| Crystal | Symmetry | System | Method | Remark | Result |
|---|---|---|---|---|---|
| CoMn₃ | I4/mmm | - | DFT-r2SCAN | - | position of the lowest plasmon resonance 14.53 eV; bandwidth of hyperbolic dispersion 0.00 eV |
| Ac2Br5 | P21/m | - | r2SCAN+rVV10 | - | magnetic moment per atom 0.0 μ_B/atom |
| Rb₃Sb₂OCl₁₀ | I4/mmm | - | r2SCAN+rVV10 | - | position of the lowest plasmon resonance 0.61 eV; interband absorption edge 5.11 eV; photon-energy span of the clear window above the plasmon 4.51 eV |
| HgRbBrCl₂ | Cmcm | - | r2SCAN+rVV10 | - | Hg NQCC (absolute value) 363 MHz; highest Hg NQR frequency 181 MHz |
| rutile tin dioxide | - | point defect F_O | DFT-HSE06 | further charges may be stable | (0/+1) charge transition level above the VBM 2.81 eV |
| Ni₃Sn₄(100) [C2/m] on top of HfSiS(001) [P4/nmm] | - | - | r2SCAN+rVV10 | the work of separation and contact potential missed their lab checks | interfacial work of separation 0.95 J m⁻²; contact potential difference Φ(Ni₃Sn₄) − Φ(HfSiS) -0.32 eV |
| Np₂Ba₃O₄N₃ | P1̄ | - | DFT-r2SCAN | - | mean Bader effective charge Q_B of Ba 1.53 e; mean Bader effective charge Q_B of Np 2.43 e; mean Bader effective charge Q_B of O -1.30 e; mean Bader effective charge Q_B of N -1.41 e |
| InMn₂CrN | P4/mmm | - | r2SCAN+SOC | - | Cr orbital magnetic moment (spin quantization axis along c) -0.014 Bohr magnetons; Mn orbital magnetic moment (spin quantization axis along c) 0.009 Bohr magnetons; local orbital moment on Cr for spin quantisation along the a axis -0.019 Bohr magnetons; local orbital moment on Mn for spin quantisation along the a axis 0.012 Bohr magnetons |
| Hf₂ON₂ | I4/mmm | point defect S_N | r2SCAN with HSE06 band edges | - | zero-phonon line for hole capture in charge state 0 2.17 eV; free-to-bound emission peak (radiative hole capture, initial q = 0) 1.04 eV |
| AuCo₂FeN | P4/mmm | - | r2SCAN+SOC | - | MAE density 1.87 MJ/m³; anisotropy energy E_ani 0.22 meV per magnetic atom; μ₀H_K 3.8 T; magnetic hardness parameter κ 1.24; theoretical (BH)_max 306 kJ/m³ |
| BiOs2O6 | C2/c | 189Os Mössbauer spectrum | DFT-r2SCAN | - | quadrupole coupling eQV_zz at the Os site 12.13 mm/s; osmium electric field gradient (V_zz) 17.0 ×10²¹ V/m²; Os-site field-gradient asymmetry parameter 0.76 |
| Fe₆MgGe₆ | P6/mmm | - | r2SCAN+SOC | - | Fe orbital magnetic moment (spin quantization axis along c) 0.055 Bohr magnetons; local orbital moment on Fe for spin quantisation along the a axis 0.055 Bohr magnetons |
| Ba12Au6N | R-3 | - | DFT-r2SCAN | - | gold electric field gradient (V_zz) 14.8 ×10²¹ V/m²; Au-site field-gradient asymmetry parameter 0.50; Au NQCC (absolute value) 195 MHz; highest Au NQR frequency 102 MHz |
| V5CrAl2 | I4/mmm | - | DFT-r2SCAN | - | θ_CW 221 K |
| Pt₃Mg₂Ba | P6/mmm | - | DFT-r2SCAN | - | barium electric field gradient (V_zz) 0.71 ×10²¹ V/m²; Ba NQCC (absolute value) 4.02 MHz; highest Ba NQR frequency 2.01 MHz |
| In(101) bonded to BeO(101̄0) (wurtzite structure) | - | - | r2SCAN+rVV10 | - | interfacial spacing d 3.00 Å |